Calculated properties

- LuIr<sub>3</sub>B<sub>4</sub> (space group P6<sub>3</sub>/m): DFT (r2SCAN) magnetization M 0.00 μB per atom
- CaNiSiH (space group P4/nmm): r2SCAN+rVV10 magnetization M 0.00 μB per atom
- SrAcH5 (space group I41md): DFT (r2SCAN) magnetization M 0.00 μB per atom
- Ba<sub>2</sub>Sb (space group I4/mmm): r2SCAN+rVV10 magnetization M 0.00 μB per atom
- LiGaI2 (space group P21/m): r2SCAN+rVV10 magnetization M 0.00 μB per atom
- NiThN2 (space group P4/mmm): DFT (r2SCAN) magnetization M 0.00 μB per atom
- Cd<sub>2</sub>GeS<sub>4</sub> (space group I-4): DFT (r2SCAN) magnetization M 0.00 μB per atom
- Heusler YPd<sub>2</sub>In: DFT (r2SCAN) magnetization M 0.00 μB per atom
- RhCu<sub>6</sub>Au (space group Fm-3m): DFT (r2SCAN) magnetization M 0.00 μB per atom
- ScBeCH (space group P3m1): DFT (r2SCAN) magnetization M 0.00 μB per atom
- TbCo2In (space group #51): DFT (r2SCAN) (remark: 4f moments left out; the magnetic order is undecided) magnetization M 0.00 μB per atom
- Sr<sub>2</sub>MgGe<sub>2</sub> (space group Cmcm): DFT (r2SCAN) magnetization M 0.00 μB per atom